Simulation summary

A neutral S atom on Si's site in hydrogen-passivated silicon (001) 2×1 surface at −1.5% strain parallel to the surface (2.29 nm² simulation cell) was studied in HSE06-D3(BJ)//r2SCAN+rVV10 (remark: r2SCAN+rVV10 missed its lab check), where its ΔE(9→3) between dimer rows, negative when favorable equals -0.03 eV, its E(layer 4, between dimer rows) − E(layer 9) equals 0.10 eV, its segregation energy from layer 9 to layer 4 (beneath a dimer row), negative if favorable equals 0.02 eV and its segregation energy from layer 9 to layer 6, negative if favorable equals -0.01 eV.